When the reactant complex of the gas-phase oxidative addition Rh(acac)(cod) + HI → RhH(acac)(cod)I (singlet; acac: acetylacetonate, cod: 1,5-cyclooctadiene) is calculated with PBE0-D3(BJ)//ωB97X-D3(BJ) (remark: not checked against measurements), the ΔH_298 with respect to the isolated reactants is -46.7 kJ/mol.
When a Si atom (bonded to 2 F, and to O and Ir of the surface) of intact adsorbed SiF2 on Ir(111)-(2×2)-O (θ = 1/4, fcc sites) (coverage 0.98 per nm²) is calculated with r2SCAN on r2SCAN+rVV10 geometries (remark: a bond of the surface opens), the ground-state Bader charge of Si is 2.91 e, the Bader charge of Si with the core hole (hole charge included) is 2.51 e and the change in adsorbate Bader electron population from the ground state to the core-hole state (overestimates electron transfer) is 1.23.
When a vacant N lattice site in beta-Si₃N₄ (2c (on the threefold axis) N site, charge +1, no free-carrier scattering, 1e20 defects/cm³, averaged over directions) is calculated with PBEsol (partly with r2SCAN force constants) + T-matrix and Boltzmann transport (remark: the same calculation in r2SCAN missed its lab check on dopants that give free carriers; the defect's scattering is probably a little low; this method makes the pure crystal's conductivity far too high; a lower structure may have been missed; this charge state may not be the stable one), the kL (T = 300 K, boundary scattering length 20 nm) is 17.6 W/mK, the kL (T = 300 K, boundary scattering length 100 nm) is 34.7 W/mK and the kL (T = 300 K, boundary scattering length 1000 nm) is 60.7 W/mK.
When TiI₄/Co(0001), clean surface (coverage 1.19 per nm², intact) is calculated with vdW-DF2 (remark: the same calculation in r2SCAN+rVV10 missed its lab check; partly dissociated, with a bond stretched by over 18%), the adsorption energy, defined as E(adsorbate/surface) − E(surface) − E(free adsorbate) is -2.18 eV.